First-principles data

hcp ruthenium metal, (10-10) in-plane biaxial strain of +1.5%; GGA-PBE; lattice parameter c: 4.359 Å; ρ_calc: 11.95 g cm⁻³; average nearest-neighbour interatomic distance: 2.685 Å; d_min(Ru–first shell): 2.685 Å; longest Ru–neighbour distance in the first coordination sphere: 2.760 Å; lattice strain Δd/d_0 of the (10-10) planes: -0.915 %; vs lab value: unstrained Ru (P63/mmc): density = 12.44 g/cm³; unstrained Ru (hexagonal, P63/mmc): a = 2.706, c = 4.281 Å
Cd2Hg2S3Se (No. 156), (10-10) in-plane biaxial strain of -2%; GGA-PBE; lattice parameter c: 13.63 Å; ρ_calc: 6.187 g cm⁻³; average nearest-neighbour interatomic distance: 2.576 Å; d_min(Hg–first shell): 2.584 Å; longest Hg–neighbour distance in the first coordination sphere: 2.692 Å; lattice strain Δd/d_0 of the (10-10) planes: 2.184 %
Co3FeGeNi3 (No. 99), -2.4% strain applied along the [100] axis; GGA-PBEsol; lattice parameter c: 7.025 Å; ρ_calc: 9.348 g cm⁻³; average nearest-neighbour interatomic distance: 2.435 Å; d_min(Ge–first shell): 2.468 Å; longest Ge–neighbour distance in the first coordination sphere: 2.528 Å; mean strain normal to the load axis: 0.981 %
Cd5SeTe4 (No. 82), +3% strain applied along the [110] axis; GGA-PBEsol; lattice parameter c: 6.281 Å; ρ_calc: 5.824 g cm⁻³; average nearest-neighbour interatomic distance: 2.726 Å; d_min(Te–first shell): 2.797 Å; longest Te–neighbour distance in the first coordination sphere: 2.816 Å; mean strain normal to the load axis: -1.108 %
MoPtSe2Te2 (No. 187); rev-vdW-DF2 (remark: doubtful); lattice parameter c: 13.41 Å
Al3Ni5Zn2 (No. 123), (100) in-plane biaxial strain of +1%; GGA-PBE; lattice parameter c: 14.92 Å; ρ_calc: 6.891 g cm⁻³; average nearest-neighbour interatomic distance: 2.497 Å; d_min(Zn–first shell): 2.519 Å; longest Zn–neighbour distance in the first coordination sphere: 3.009 Å; lattice strain Δd/d_0 of the (100) planes: -1.491 %
wurtzite CdS (P63mc), -1% biaxial strain in the (10-10) plane; GGA-PBEsol; lattice parameter c: 6.654 Å; ρ_calc: 4.876 g cm⁻³; average nearest-neighbour interatomic distance: 2.518 Å; d_min(S–first shell): 2.518 Å; longest S–neighbour distance in the first coordination sphere: 2.522 Å; lattice strain Δd/d_0 of the (10-10) planes: 1.146 %; vs lab value: unstrained CdS (hexagonal (6mm), P63mc): density = 4.825 g/cm³ (single crystal); unstrained CdS (wurtzite, P63mc): a = 4.16, c = 6.756 Å
SnGeTe2 (R-3m), +1% uniaxial strain along [11-20]; GGA-PBEsol; lattice parameter c: 21.11 Å; ρ_calc: 6.510 g cm⁻³; average nearest-neighbour interatomic distance: 3.013 Å; d_min(Sn–first shell): 3.127 Å; longest Sn–neighbour distance in the first coordination sphere: 3.133 Å; mean strain normal to the load axis: -0.265 %